First-principles data

* hexagonal La2O3 with a bare (0001) surface, surface O atom (bonded to 3 La, and to Hf of the adsorbate; 0.4 Å above the adsorbate-free surface's top heavy atom) beside intact adsorbed HfCl4, coverage 0.83 per nm²: r²SCAN on r²SCAN+rVV10 geometries (remark: a little less sure, as it converged slowly) Bader charge of O (with the core hole, counting its charge) -0.79 e
* bare Al(111), O atom (bonded to 3 Al of the surface) of reacted N2O (split into N2 (with no bond to the surface) and O (on Al)), coverage 0.91 per nm²: r²SCAN on r²SCAN+rVV10 geometries (remark: other products may be lower) Bader charge of O (ground state) -1.76 e, Bader charge of O (with the core hole, counting its charge) -1.08 e, adsorbate's gain of Bader electrons with the core hole (which overstates the charge transfer) 0.32
* beta-gallium sesquioxide, Ga–Ca defect pair (Ga_i–Ca_Ga), charge +2, on the Ga site with 4 O at 1.84 to 1.87 Å and the Ga site with 6 O at 1.94 to 2.07 Å: r2SCAN Bader charge of O (one atom 0.9 Å from the defect's centre) -1.32 e, Bader charge of Ga (one atom 1.1 Å from the defect's centre) 1.84 e, Bader charge of Ga (one atom 2.0 Å from the defect's centre) 1.94 e, Bader charge of O (mean over 3 atoms 2.4 Å from the defect's centre) -1.30 e, Bader charge of O (mean over 2 atoms 2.7 Å from the defect's centre) -1.29 e, Bader charge of O (mean over 3 atoms 3.3 Å from the defect's centre) -1.32 e
* m-hafnium(IV) oxide, Mg–C defect pair (Mg_Hf–C_O), charge -2, on the O site with 3 Hf at 2.04 to 2.14 Å: r2SCAN Bader charge of O (one atom 2.9 Å from the defect's centre) -1.29 e, Bader charge of O (one atom 3.0 Å from the defect's centre) -1.17 e, Bader charge of O (mean over 2 atoms 3.3 Å from the defect's centre) -1.34 e, Bader charge of O (one atom 3.5 Å from the defect's centre) -1.35 e, Bader charge of Hf (one atom 3.6 Å from the defect's centre) 2.55 e, Bader charge of O (mean over 2 atoms 3.8 Å from the defect's centre) -1.37 e
* Si0.5Ge0.5(100), with OH on each dimer's Si and H on its Ge, on alternate sides of the row, O atom (bonded to Ru, and to Si of the surface; one of 2 alike) of intact adsorbed RuO4, coverage 0.82 per nm²: r²SCAN on r²SCAN+rVV10 geometries (remark: one random arrangement of the alloy; at best metastable, as a reacted form is lower; a bond of the surface opens) Bader charge of O (ground state) -1.15 e, range of the initial-state O 1s shifts over the like atoms (highest less lowest) 0.15 eV
* amorphous SiO2 with 4.1 F per nm², surface O atom (bonded to 2 Si, and to Hf of the adsorbate; 0.5 Å below the adsorbate-free surface's top heavy atom) beside intact adsorbed Hf(OMe)4, coverage 0.69 per nm²: r²SCAN on r²SCAN+rVV10 geometries (remark: one small patch, and a learned potential made the glass; the surface is metastable, as it has a lower form; at best metastable, as a reacted form is lower) Bader charge of O (ground state) -1.57 e, Bader charge of O (with the core hole, counting its charge) -0.91 e
* hydroxylated (001) face of monoclinic-phase ZrO2 bearing 7.5 bridging OH groups per square nanometer, surface O atom (bonded to 2 Zr, and to Al of the adsorbate; 0.7 Å below the adsorbate-free surface's top heavy atom) beside the adsorbed product of the step O-H* + AlMe2(OiPr) → O-AlMe(OiPr)* + CH4, coverage 0.93 per nm²: r²SCAN on r²SCAN+rVV10 geometries (remark: the product may have lower forms) Bader charge of O (ground state) -1.43 e, Bader charge of O (with the core hole, counting its charge) -0.85 e
* α-Al2O3 with a hydroxylated (1-102) facet carrying terminal OH at 4.1 nm⁻² and bridged OH at 4.1 nm⁻², surface O atom (bonded to H and Al, and to Si of the adsorbate; donating an H bond to Cl; 0.2 Å above the adsorbate-free surface's top heavy atom) beside reacted SiCl4 (split into Cl3Si (on O) and Cl (on Al)), coverage 0.82 per nm²: r²SCAN on r²SCAN+rVV10 geometries (remark: other products may be lower) Bader charge of O (ground state) -1.53 e, Bader charge of O (with the core hole, counting its charge) -0.90 e